Calculated properties

* zinc tungstate (ZnWO4) (space group #15), p-type conduction: r²SCAN+SOC thermopower at 600 K for a doping level of 1e+18 cm⁻³ 715 μV K⁻¹, thermopower at 600 K for a doping level of 1e+19 cm⁻³ 517 μV K⁻¹, thermopower at 600 K for a doping level of 1e+20 cm⁻³ 321 μV K⁻¹, thermopower at 600 K for a doping level of 1e+21 cm⁻³ 142 μV K⁻¹
* silicon monotelluride (SiTe) (space group #8): r²SCAN+SOC (remark: The undoped crystal's own electrons and holes change the coefficient by 10 μV/K or more up to 10¹⁸ per cm³ at 600 K and up to 10¹⁹ at 900 K, and the second set's often at heavier doping and lower temperature too. Those values, of which some even have their sign reversed, hang on the gap, and on giving electrons and holes the same relaxation time. r2SCAN usually makes a gap too narrow. HSE06 gives these bands a gap of 0.92 eV) electrical conductivity per relaxation time σ/τ of the undoped material in its most conductive direction at 300 K 5.4e-05 ×10¹⁸ per Ω m s, electrical conductivity per relaxation time σ/τ of the undoped material in its most conductive direction at 600 K 0.064 ×10¹⁸ per Ω m s, electrical conductivity per relaxation time σ/τ of the undoped material in its most conductive direction at 900 K 0.87 ×10¹⁸ per Ω m s, second-largest principal value of intrinsic σ/τ at 300 K 1.5e-05 ×10¹⁸ per Ω m s, second-largest principal value of intrinsic σ/τ at 600 K 0.019 ×10¹⁸ per Ω m s, second-largest principal value of intrinsic σ/τ at 900 K 0.26 ×10¹⁸ per Ω m s
* LiMoO2(PO4) (space group P21/c): DFT (r2SCAN) r.m.s. amplitude of vibration of lithium parallel to the a axis at 298 K 0.208 angstrom, rms displacement of Li along the b axis at 298 K 0.162 angstrom, u_rms of Li along c at 298 K 0.131 angstrom, r.m.s. amplitude of vibration of molybdenum parallel to the a axis at 298 K 0.068 angstrom, rms displacement of Mo along the b axis at 298 K 0.081 angstrom, u_rms of Mo along c at 298 K 0.077 angstrom
* Zn2InCr3S8 (space group #166): DFT (r2SCAN) phonon cutoff frequency 386 cm^-1, highest zone-centre LO frequency 382 cm^-1, average phonon frequency ⟨ω⟩ 234 cm^-1, first-moment Debye temperature 450 K, largest phonon band gap 0 cm^-1, ZPVE 43.6 meV per atom
* Mg4Sb2O9 (space group #165): DFT (r2SCAN) formation enthalpy -2.4 eV atom⁻¹
* thallium dihydrogen phosphate (TlH2PO4) (space group #14), n-type carriers: r²SCAN+SOC thermopower at 600 K for a doping level of 1e+18 cm⁻³ -649 μV K⁻¹, thermopower at 600 K for a doping level of 1e+19 cm⁻³ -451 μV K⁻¹, thermopower at 600 K for a doping level of 1e+20 cm⁻³ -253 μV K⁻¹, thermopower at 600 K for a doping level of 1e+21 cm⁻³ -78 μV K⁻¹
* Ca2NiCoSi4O12 (space group C2), at 600 K: r²SCAN+U median heat-carrier MFP 8.7 nm, median group velocity of heat-carrying phonons 3.7 km/s, median lifetime of heat-carrying phonons 2.4 ps
* MgPt3O6 (space group Cmmm), holes: r²SCAN+SOC (remark: The undoped crystal's own electrons and holes change the coefficient by 10 μV/K or more up to 10¹⁹ per cm³ at 600 K and up to 10²⁰ at 900 K, and the second set's often at heavier doping and lower temperature too. Those values hang on the gap, and on giving electrons and holes the same relaxation time. r2SCAN usually makes a gap too narrow. HSE06 gives these bands a gap of 1.21 eV) thermopower at 900 K for a doping level of 1e+18 cm⁻³ 232 μV K⁻¹, thermopower at 900 K for a doping level of 1e+19 cm⁻³ 248 μV K⁻¹, thermopower at 900 K for a doping level of 1e+20 cm⁻³ 287 μV K⁻¹, thermopower at 900 K for a doping level of 1e+21 cm⁻³ 124 μV K⁻¹